Calculated properties

With r²SCAN, we obtain for an As_In center in zinc-blende indium phosphide (F4̄3m) (total magnetization (μB): 0 for q = +2, 1 for q = +1) (remark: such energies were too low in their lab check) a vertical emission energy if radiative (electron capture at charge +2) of 0.46 eV, a vertical photoionization energy (electron release from charge +1) of 0.94 eV, a vertical emission energy if radiative (hole capture at charge +1) of 0.09 eV and a vertical photoionization energy (hole release from charge +2) of 0.57 eV.
Calculations on Ir on C's site in C (Fd-3m) (net spin 1 μB at charge 0 and 0 μB at charge -1) with HSE (remark: such energies were too low in their lab check) yield a vertical emission energy if radiative (electron capture at charge 0) of 0.73 eV, a vertical photoionization energy (electron release from charge -1) of 1.22 eV, a vertical emission energy if radiative (hole capture at charge -1) of 4.07 eV and a vertical photoionization energy (hole release from charge 0) of 4.56 eV.
With DD-r2SCAN, we obtain for the Se_Si-Ga_Si associate in silicon-I (total magnetization (μB): 0 for q = +1, 1 for q = 0) (remark: such values missed their lab check) a vertical emission energy if radiative (electron capture at charge +1) of 0.21 eV, a vertical photoionization energy (electron release from charge 0) of 0.30 eV, a vertical emission energy if radiative (hole capture at charge 0) of 0.85 eV and a vertical photoionization energy (hole release from charge +1) of 0.93 eV.
With r²SCAN, we obtain for an Oᵢ center in HZO (HfZrO₄) (Pc) (total magnetization (μB): 1 for q = -1, 0 for q = -2) (remark: one charge is never the lowest (negative U); such energies were too low in their lab check) a vertical emission energy if radiative (electron capture at charge -1) of 1.79 eV.